First-principles data

[DFT (r2SCAN)] non-crystalline In-Ga oxide of metal composition In:Ga = 1:5, O atom (bonded to 1 In and 2 Ga; 3.51 Å from the defect) at interstitial H (charge -1; as a hydroxyl; nearest metals Ga at 2.2 Å, Ga at 2.4 Å, In at 2.7 Å, In at 3.0 Å and Ga at 3.2 Å) (remark: not checked against measurements; a learned potential made the glass; metals trap two of the electrons, and in HSE06 such forms are almost never as stable as charge +1; includes a lasting rearrangement of the glass; without the cell's charged background, about 0.2 eV higher per unit of positive charge; with the core hole its sign may differ): initial-state O 1s core-level shift (CLS) from the mean O binding energy in the defect-free film = -0.02 eV, O 1s binding energy shift without final-state effects, relative to the same atom in the absence of the defect = 0.21 eV
[DFT (r2SCAN)] cation-codoped polar orthorhombic ZrO₂ containing Zn (6.25% of cation sites) and W (6.25% of cation sites), cell and ions relaxed to zero stress, single Zr₂₈Zn₂W₂O₆₄ SQS cell, single-domain state, 1 along the long axis, 3 along P measured from the fluorite phase (remark: not checked against measurements): stiffness coefficient C44 = 77 GPa, stiffness coefficient C55 = 66 GPa, stiffness coefficient C66 = 97 GPa
[r2SCAN+rVV10] substrate-free Hf₀.₅Zr₀.₅O₂ film 6 cation layers thick, cut parallel to the (1̄11) plane of the monoclinic P21/c crystal, Hf and Zr in alternate planes, bare, doped with 1 La for Hf and 1 F for O per 44 Å² cell, dopants in the outermost cation layer (remark: not checked against measurements; the k-mesh can miss a band edge): ionisation energy at the face closer to the dopants = 5.91 eV, ionisation energy of the far face = 6.83 eV, EEA at the dopant-side face = 1.98 eV, electron affinity (EA) at the face farther from the dopants = 2.90 eV, computed E_gap (counting any surface states) = 3.94 eV
[DD-PBE0 on HSE06 geometries] wurtzite GaN, cadmium-arsenic pair (Cd_Ga–As_N), charge 0, spin 1/2, about Cs symmetry, nucleus: Ga with 3 N at 1.92 to 1.94 Å and 1 As at 2.27 Å, 2.27 Å from the atom with the most spin, mean of 2 alike (remark: the isotropic part lacks core polarization): ⁶⁹Ga isotropic hyperfine coupling = -44.8 MHz, b(⁶⁹Ga) (axial hf term, A∥ = a + 2b) = 2.39 MHz
[LAK on r2SCAN geometries] non-crystalline Ga-Zn oxide of metal composition Ga:Zn = 5:1, Ga atom (neighbours O at 1.89, 1.91 and 1.91 Å; nearest metal Zn at 2.97 Å; 2.06 Å from the defect) with the most spin in its sphere at an O vacancy holding one H (charge 0; as H on metal; the missing O was bonded to 3 Ga; nearest metals Ga at 2.0 Å, Ga at 2.0 Å, Ga at 2.1 Å, Ga at 3.2 Å and Ga at 3.4 Å) (remark: a learned potential made the glass; it may ionize in a larger cell; this form is never the stable one in HSE06): spin-up minus spin-down s-electron count in the atomic PAW sphere = 0.217 electrons, p-orbital spin population in the atom's PAW sphere = 0.102 electrons, d-orbital spin population in the atom's PAW sphere = -0.001 electrons
[DD-RSH-CAM] rutile GeO₂ [P4₂/mnm], tungsten substitutional on germanium (W_Ge) (remark: a further charge may be stable): upper limit of the stable charge-state range = 2 e, lowest stable charge state = 0.00 e
[DFT (r2SCAN)] an extra Mo atom in amorphous Y2Si2O7, charge +5, mean over cells' lowest sites (remark: this method missed its lab check; a learned potential made the glass): nearest-neighbour distance from Mo = 1.81 Å
[r2SCAN on HSE06 geometries] α-Al₂O₃ [R3̄c], ruthenium substitutional on aluminum (Ru_Al), charge 0, spin 1/2, about C3 symmetry, nucleus: O with 4 Al at 1.84 to 1.99 Å, 4.38 Å from the atom with the most spin, mean of 3 alike (remark: in a test radical the isotropic part was over 25% off the all-electron value): Fermi contact hyperfine coupling a_iso of ¹⁷O = -1.68 MHz, electron–nuclear dipolar coupling constant T for ¹⁷O (A∥ = A_iso + 2T) = -0.43 MHz
[RPBE//rev-vdW-DF2] N2 adsorbed on Ru(0001) precovered with 3.1 Me-amd per nm², 1.59 nm² cell, Me-amd: N,N'-dimethylacetamidinate (remark: the same calculation in rev-vdW-DF2 missed its lab check on clean surfaces; the clean surface's cell may differ in width): coverage-induced change in adsorption energy from the clean surface (positive if weaker) = 0.44 eV
[PBEsol on rescaled r2SCAN geometries] single O atom inserted into amorphous NbN, one simulated sample, most stable site, local environment of Nb at 2.09, 2.15, 2.25 and 2.39 Å, neglecting zero-point motion (remark: not checked against measurements; a most stable site has a host atom moved to another place, and a lower one may have been missed; a learned potential made the glass): solution energy E_sol at the lowest-energy site (per atom, referenced to triplet O₂ gas) = -3.74 eV
[HSE06 on r2SCAN geometries] non-crystalline In-Zn oxide of metal composition In:Zn = 2:1, O atom (bonded to 2 In and 1 Zn; 3.02 Å from the defect) at interstitial H (charge -1; as H on metal; nearest metals Zn at 1.7 Å, In at 2.1 Å, In at 3.0 Å, Zn at 3.3 Å and In at 3.9 Å) (remark: such values missed their lab check; a learned potential made the glass; usually not the lowest form at this charge): nuclear quadrupole coupling constant C_Q of ¹⁷O = 5.33 MHz
[r2SCAN+rVV10] hydrogen-covered GaN(0001̄), neutral Y atom on Ga's site, H on 3 of every 4 surface atoms, 1.05 nm² slab cell: Bader charge of Y in the first subsurface layer = 2.03 e, q(Y) from Bader partitioning, layer 6 = 1.99 e
[transition-state theory on RPBE with r2SCAN+rVV10's prefactor] single Cl adatom on bare CoSi2(111), ending in a Si-Co-Si trilayer (remark: the same calculation in r2SCAN+rVV10 missed its lab check on barriers): adatom hop rate per path along the easy diffusion direction at 25 °C = 5.6e+09 s⁻¹, adatom hop rate per path along the easy diffusion direction at 100 °C = 2.3e+10 s⁻¹, adatom hop rate per path along the easy diffusion direction at 250 °C = 1.1e+11 s⁻¹, adatom hop rate per path along the easy diffusion direction at 400 °C = 2.7e+11 s⁻¹
[RPBE on r2SCAN geometries] nickel silicide (NiSi₂) [Fm3̄m], tin substitutional on silicon (Sn_Si), chemical potentials bounded by the elemental phases or spontaneous vacancy formation, competing compounds not considered (remark: not checked against measurements): Sn impurity formation energy in the Ni-rich limit, referenced to bulk Sn = 0.71 eV, Sn impurity formation energy in the Si-rich limit, referenced to bulk Sn = 1.18 eV
[r2SCAN+rVV10] clean In₀.₅Ga₀.₅As(110) surface, etch step Cl2(g) → Cl (on 1 As) + Cl (on 1 Ga) (Cl2 breaking its Cl-Cl bond), cell area 1.46 nm² (remark: the alloy is an ordered stand-in; charges from the smooth valence density): AIM atomic charge of the reacting In at the TS geometry = 0.72 e, AIM atomic charge of the reacting Ga at the TS geometry = 0.80 e
[RPBE on r2SCAN geometries] initially bare monoclinic HfO2(-111), then modified (O replaced by 2 Cl: 3.1 per nm²), recoil ejection of Hf from the surface, kick along the outward normal to the Hf atom, which has 4 Hf-O and 2 Hf-Cl bonds to the surface and lies 2.33 Å below the highest atom, 1.31 nm² cell at 0 K (remark: not checked against measurements): unrelaxed removal energy of neutral Hf (all atoms fixed) = 20.85 eV
[r2SCAN+rVV10 on rev-vdW-DF2 geometries] unmodified iridium (111), ordered monolayer of the carboxylic acid C9H18O2 (R-COOH → RCOO* + ½ H2, R = octyl), grafting density 4.49 molecules/nm², 2 per simulation cell (remark: this kind of calculation missed its lab check; such changes were mostly too negative): coating-induced work function change = -2.18 eV
[rev-vdW-DF2] TiCl₄ on Si/Ti-terminated Ti₅Si₃(0001) (remark: this method missed its lab check; the program warned about an electronic state): ΔE_ads (negative for stable adsorption) = -2.75 eV, E_form (ref. Ti(s), HCl(g), H₂(g)) = -7.55 eV
[binary-encounter-Bethe (BEB) theory on Hartree-Fock orbitals with an ωB97M-V threshold] gaseous PH2(OiPr), name: isopropoxyphosphine (remark: this method missed its lab check): maximum total EI cross section = 13.1 Å²
[r2SCAN with HSE06 band edges] ordered In₀.₁₂₅Al₀.₈₇₅N [Cm], vanadium substitutional on aluminum, ordered alloy, Wyckoff position 4b, coordinated by 4 N at an average distance of 1.90 Å (remark: this method missed its lab check on levels): ZPL energy for hole capture by the 0 charge state = 2.48 eV, E_rel (h⁺ capture at q = 0) = 0.71 eV, avg. phonon energy (h⁺ capture at q = 0) = 83 meV, Huang–Rhys factor (lower bound) for hole capture in the 0 charge state = 8.6, classical nonradiative hole-trapping barrier (defect charge 0 before capture) = 1.12 eV, emission FWHM at room temperature for hole capture in charge state 0 = 0.59 eV
[r2SCAN+rVV10] α-cristobalite SiO₂(101) slab terminated by 4.9 single Si–OH groups per nm² of surface, etch step (*CH2)(*O)2SiF + CH3F(g) → (*CH2)(*O)SiF2 + *OCH3 (CH3F breaking the Si-O back bond; CH2 in place of one of the site's O neighbours), cell area 1.63 nm²: μ⊥(products adsorbed) − μ⊥(initial surface) per cell, positive toward the vacuum = 0.07 e Å
[ωB97M-V/C-PCM//B3LYP-D4 with no outer waters and a literature proton hydration energy] the aqueous half-reaction [WO3F(OH)]²⁻ + H2O + e⁻ ⇌ [WO2F(OH)3]³⁻ (remark: the same calculation in ωB97M-V/SMD missed its lab check): standard half-cell reduction potential versus SHE = -2.64 V
[ωB97M-V/SMD//B3LYP-D4] hydrolysis of the Si–O bond of Si(OH)F₂-OH in aqueous solution, microsolvated by 3 additional waters, in pure water, associative channel (remark: this method missed its lab check): Gibbs free energy at 25 °C of adduct intermediate Int1 referenced to the infinitely separated reactants = 16.7 kJ/mol, ΔG‡(TS2, H transfer) measured from the separated reactants at 25 °C = 29.2 kJ/mol, Gibbs free energy change from the separated reactants to the second intermediate, an adduct, at 25 °C = 27.7 kJ/mol, ΔG(TS3, H transfer) vs. separated reactants at 25 °C = 29.1 kJ/mol, ΔG(separated reactants → adduct IM3) at 25 °C = 17.5 kJ/mol
[ωB97M-V//r2SCAN+rVV10] aniline adsorbed on GaAs(110), with one OH on each top Ga and one H on each top As, coverage 0.74 per nm², intact (remark: not checked against measurements; the clean slab may have lower forms; a bond of the surface opens): binding energy to the surface (negative if bound) = -0.81 eV